Simulation summary

Within r2SCAN+U+rVV10 shifted to the HSE06 gap, mohrite ((NH4)2Fe(SO4)2·6H2O) is found to have a refractive index at 589 nm (nearly perpendicular to the bc plane) of 1.53, a refractive index at 589 nm (along b) of 1.54 and a refractive index at 589 nm (at 5° from c) of 1.55. Measurements on it find a refractive index of 1.49 (at 589 nm).
Within r2SCAN shifted to the HSE06 gap, Sr2SiS4 (Pnma, orthorhombic) is found to have a refractive index at 589 nm (along a) of 2.27, a refractive index at 589 nm (along b) of 2.25 and a refractive index at 589 nm (along c) of 2.20.
the thallium cerium scandium sulfide Tl3CeSc2S6 (C2/m, monoclinic) was studied in r2SCAN+rVV10 shifted to the HSE06 gap, where its refractive index at 589 nm (along a) equals 2.62, its refractive index at 589 nm (along b) equals 2.62 and its refractive index at 589 nm (perpendicular to the ab plane) equals 2.73.
lanarkite-type lead oxymolybdate was studied in r2SCAN shifted to the HSE06 gap, where its refractive index at 589 nm (at 37° from a) equals 2.17, its refractive index at 589 nm (along b) equals 2.20 and its refractive index at 589 nm (at 13° from c) equals 2.27. When it is measured, the refractive index is 2.226 (mean index).
Ba8As5Cl (I-4) was studied in r2SCAN+rVV10 shifted to the HSE06 gap, where its refractive index at 589 nm (across c) equals 3.66 and its refractive index at 589 nm (along c) equals 3.68.
Within r2SCAN+rVV10 shifted to the HSE06 gap, Au3As2F18 (P21/c, monoclinic) is found to have a refractive index at 589 nm (nearly perpendicular to the bc plane) of 1.58, a refractive index at 589 nm (along b) of 1.80 and a refractive index at 589 nm (at 8° from c) of 1.85.
Within r2SCAN+rVV10 shifted to the HSE06 gap, HgBiO2Br (P21/m, monoclinic) is found to have a refractive index at 589 nm (at 50° from c) of 2.35, a refractive index at 589 nm (along b) of 2.37 and a refractive index at 589 nm (at 39° from a) of 2.46.
Within r2SCAN+U shifted to the HSE06 gap, the radium chromium fluoride Ra2CrF6 (Cmce, orthorhombic) is found to have a refractive index at 589 nm (along a) of 1.60, a refractive index at 589 nm (along b) of 1.64 and a refractive index at 589 nm (along c) of 1.64.
Within r2SCAN shifted to the HSE06 gap + spin-orbit coupling, MoW2Se4S2 (P3m1, trigonal) is found to have a refractive index at 589 nm (across c) of 4.63 and a refractive index at 589 nm (along c) of 3.17.
Within r2SCAN shifted to the HSE06 gap, Na4KSbO5 (C2/m, monoclinic) is found to have a refractive index at 589 nm (at 5° from a) of 1.70, a refractive index at 589 nm (along b) of 1.72 and a refractive index at 589 nm (nearly perpendicular to the ab plane) of 1.75.
Within r2SCAN+rVV10 shifted to the HSE06 gap, CsHgTaCl6 (P312) is found to have a refractive index at 589 nm (across c) of 2.94 and a refractive index at 589 nm (along c) of 1.92.
RbAsP2O8 (P-3, trigonal) was studied in r2SCAN shifted to the HSE06 gap, where its refractive index at 589 nm (across c) equals 1.63 and its refractive index at 589 nm (along c) equals 1.68.
C14H8N2O4 (Pc, monoclinic) was studied in r2SCAN+rVV10 shifted to the HSE06 gap, where its refractive index at 589 nm (at 8° from c) equals 1.56, its refractive index at 589 nm (along b) equals 1.98 and its refractive index at 589 nm (nearly perpendicular to the bc plane) equals 2.11.
Within r2SCAN+rVV10 shifted to the HSE06 gap, In(NO3)3·5H2O (C2/c, monoclinic) is found to have a refractive index at 589 nm (at 29° from a) of 1.55, a refractive index at 589 nm (at 29° from c) of 1.63 and a refractive index at 589 nm (along b) of 1.64.
Rb2Zr(PO4)2 (P-3) was studied in r2SCAN shifted to the HSE06 gap, where its refractive index at 589 nm (across c) equals 1.61 and its refractive index at 589 nm (along c) equals 1.60.
Within r2SCAN+rVV10 shifted to the HSE06 gap, Ca2TeS (P63/mmc, hexagonal) is found to have a refractive index at 589 nm (across c) of 2.48 and a refractive index at 589 nm (along c) of 2.47.
Ac3SbN2 (Cmcm) was studied in r2SCAN+rVV10 shifted to the HSE06 gap, where its refractive index at 589 nm (along a) equals 4.44, its refractive index at 589 nm (along b) equals 3.68 and its refractive index at 589 nm (along c) equals 4.98.
the calcium manganese arsenide Ca2MnAs2 (Ibam, orthorhombic) was studied in r2SCAN shifted to the HSE06 gap, where its refractive index at 589 nm (along a) equals 3.64, its refractive index at 589 nm (along b) equals 3.43 and its refractive index at 589 nm (along c) equals 3.74.
InK4Br4Cl (I4/m, tetragonal) was studied in r2SCAN+rVV10 shifted to the HSE06 gap, where its refractive index at 589 nm (across c) equals 1.81 and its refractive index at 589 nm (along c) equals 1.82.
Within r2SCAN+rVV10 shifted to the HSE06 gap, C13H12Br2N2OZn (P-1, triclinic) is found to have a refractive index at 589 nm (at 49° from b) of 1.73, a refractive index at 589 nm (at 40° from a) of 1.92 and a refractive index at 589 nm (at 31° from c) of 2.05.
the lithium silver calcium chloride LiAgCaCl4 (Imma, orthorhombic) was studied in r2SCAN shifted to the HSE06 gap, where its refractive index at 589 nm (along a) equals 1.73, its refractive index at 589 nm (along b) equals 1.77 and its refractive index at 589 nm (along c) equals 1.75.
C10H6N2O2 (P-1) was studied in r2SCAN+rVV10 shifted to the HSE06 gap, where its refractive index at 589 nm (at 39° from a) equals 1.52, its refractive index at 589 nm (at 28° from b) equals 2.10 and its refractive index at 589 nm (at 51° from a) equals 2.72.
the lithium lead neptunium telluride LiPb2NpTe4 (P2/m, monoclinic) was studied in r2SCAN+rVV10 shifted to the HSE06 gap, where its refractive index at 589 nm (along b) equals 3.69, its refractive index at 589 nm (at 54° from a) equals 4.04 and its refractive index at 589 nm (at 35° from c) equals 4.22.
Within r2SCAN shifted to the HSE06 gap, InSr2LiB4O10 (P21/c, monoclinic) is found to have a refractive index at 589 nm (nearly perpendicular to the bc plane) of 1.65, a refractive index at 589 nm (along b) of 1.72 and a refractive index at 589 nm (at 9° from c) of 1.73.
the lanthanum indium bromide LaInBr4 (R-3m, rhombohedral) was studied in r2SCAN+rVV10 shifted to the HSE06 gap, where its refractive index at 589 nm (across c) equals 2.12 and its refractive index at 589 nm (along c) equals 2.22.
ScNa3Sb2Se6 (C2/m, monoclinic) was studied in r2SCAN+rVV10 shifted to the HSE06 gap, where its refractive index at 589 nm (perpendicular to the ab plane) equals 3.21, its refractive index at 589 nm (along a) equals 4.75 and its refractive index at 589 nm (along b) equals 4.77.
Within r2SCAN+rVV10 shifted to the HSE06 gap, C2H8BiGeNS4 (P21, monoclinic) is found to have a refractive index at 589 nm (nearly perpendicular to the ab plane) of 2.39, a refractive index at 589 nm (at 7° from a) of 2.52 and a refractive index at 589 nm (along b) of 2.53.
the lithium thallium uranium selenide LiTl2USe4 (P2/m, monoclinic) was studied in r2SCAN+rVV10 shifted to the HSE06 gap, where its refractive index at 589 nm (at 37° from a) equals 3.08, its refractive index at 589 nm (along b) equals 3.27 and its refractive index at 589 nm (at 20° from c) equals 3.60.
Within r2SCAN+rVV10 shifted to the HSE06 gap, Lu3SCl7 (P3m1, trigonal) is found to have a refractive index at 589 nm (across c) of 1.91 and a refractive index at 589 nm (along c) of 1.84.
Within r2SCAN shifted to the HSE06 gap, RbLuSe2O8 (P-3, trigonal) is found to have a refractive index at 589 nm (across c) of 1.64 and a refractive index at 589 nm (along c) of 1.67.
BiAgOTe (P4/nmm, tetragonal) was studied in r2SCAN shifted to the HSE06 gap + spin-orbit coupling, where its refractive index at 589 nm (across c) equals 3.77 and its refractive index at 589 nm (along c) equals 4.68.
AgCsPS3 (C2/m, monoclinic) was studied in r2SCAN+rVV10 shifted to the HSE06 gap, where its refractive index at 589 nm (at 7° from a) equals 2.20, its refractive index at 589 nm (along b) equals 2.26 and its refractive index at 589 nm (nearly perpendicular to the ab plane) equals 2.27.